Computed values

crystal  case  theory  remark  result
amorphous oxide with a metal composition of In:Ga:Zn = 1:3:2  O atom (bonded to 1 In, 1 Ga and 1 Zn; to 1 In, 2 Ga and 1 Zn without the defect; 3.15 Å from the defect) at an O vacancy with one H 2.1 Å away (charge -1; as H on metal; the missing O was bonded to 1 In, 1 Ga and 1 Zn; the metals nearest to the vacant site are Zn at 1.5 Å, Ga at 1.6 Å, In at 2.4 Å, Ga at 3.1 Å and Zn at 3.3 Å)  HSE06 on r2SCAN geometries  such values missed their lab check; a learned potential made the glass; the structure isn't a minimum in HSE06; metals trap two of the electrons, and in HSE06 such forms are almost never as stable as charge +1  oxygen-17 quadrupolar coupling C_Q -3.31 MHz
amorphous indium-zinc oxide (1:3 In:Zn)  O atom (bonded to 2 In and 2 Zn at 1.98 to 2.24 Å), defect-free, quenched sample 6  LAK on r2SCAN geometries  such values missed their lab check; a learned potential made the glass  oxygen-17 quadrupolar coupling C_Q 2.68 MHz
amorphous gallium-zinc oxide (2:1 Ga:Zn)  O atom (bonded to 2 Ga and 1 Zn at 1.80 to 2.12 Å), defect-free, quenched sample 3  LAK on r2SCAN geometries  such values missed their lab check; a learned potential made the glass  oxygen-17 quadrupolar coupling C_Q 3.12 MHz
amorphous oxide with a metal composition of In:Ga:Zn = 1:4:1  O atom (bonded to 3 Ga; 2.32 Å from the defect) at interstitial H (charge -1; as H on metal; nearest metals Ga at 1.6 Å, Ga at 1.8 Å, Zn at 2.8 Å, Ga at 3.1 Å and In at 3.2 Å)  r²SCAN  such values missed their lab check; a learned potential made the glass; usually not the lowest form at this charge  oxygen-17 quadrupolar coupling C_Q 5.95 MHz; asymmetry parameter η of the electric field gradient tensor 0.16
amorphous oxide with a metal composition of In:Ga:Zn = 1:1:2  O atom (bonded to 1 In and 3 Zn; 3.79 Å from the defect) at interstitial H (charge -1; as a hydroxyl; nearest metals Ga at 2.3 Å, Zn at 2.4 Å, In at 3.0 Å, Ga at 3.1 Å and In at 3.1 Å)  HSE06 on r2SCAN geometries  such values missed their lab check; a learned potential made the glass; it may ionize in a larger cell; metals trap two of the electrons, and in HSE06 such forms are almost never as stable as charge +1  oxygen-17 quadrupolar coupling C_Q 2.67 MHz
amorphous indium-zinc oxide (1:1 In:Zn)  O atom (bonded to 2 In and 2 Zn; 3.12 Å from the defect) at an O vacancy holding one H (charge -1; as H on metal; the missing O was bonded to 1 In and 2 Zn; nearest metals Zn at 1.7 Å, In at 1.9 Å, Zn at 2.0 Å, Zn at 3.1 Å and Zn at 3.4 Å)  LAK on r2SCAN geometries  such values missed their lab check; a learned potential made the glass; it may ionize in a larger cell; metals trap two of the electrons, and in HSE06 such forms are almost never as stable as charge +1  oxygen-17 quadrupolar coupling C_Q 2.35 MHz
amorphous Ga-Zn oxide (Ga:Zn = 1:5)  O atom (bonded to 1 Ga and 2 Zn; 3.26 Å from the defect) at interstitial H (charge -1; as H on metal; nearest metals Zn at 1.6 Å, Zn at 1.7 Å, Zn at 2.5 Å, Zn at 3.0 Å and Ga at 3.0 Å)  r²SCAN  such values missed their lab check; a learned potential made the glass; usually not the lowest form at this charge; includes a lasting rearrangement of the glass  oxygen-17 quadrupolar coupling C_Q 4.38 MHz; asymmetry parameter η of the electric field gradient tensor 0.23
amorphous oxide with a metal composition of In:Ga:Zn = 2:3:1  O atom (bonded to 1 In, 1 Ga and 1 Zn at 1.83 to 2.09 Å), defect-free, quenched sample 3  r2SCAN with semicore states  such values missed their lab check; a learned potential made the glass  oxygen-17 quadrupolar coupling C_Q 4.29 MHz